First-principles data

Within rev-vdW-DF2, an atomic O adlayer on the Co/Si-terminated CoSi2(110) surface (9.9 O atoms/nm²) (remark: this method missed its lab check on pure metals) is found to have an average binding energy per O with μ_O = E(H2O, g) − E(H2, g), negative if exothermic of -1.25 eV.

Within RPBE on rescaled rev-vdW-DF2 geometries, a layer of atomic O on the ferromagnetic Co(0001) surface (4.2 O atoms/nm²) (remark: the same calculation in rev-vdW-DF2 missed its lab check on pure metals) is found to have an average binding energy per O with μ_O = E(H2O, g) − E(H2, g), negative if exothermic of 0.07 eV.

Within RPBE on rescaled rev-vdW-DF2 geometries, an atomic O overlayer on Pd(111) (10.1 O atoms/nm²) (remark: the same calculation in rev-vdW-DF2 missed its lab check on pure metals) is found to have an average binding energy per O with μ_O = E(H2O, g) − E(H2, g), negative if exothermic of 1.88 eV.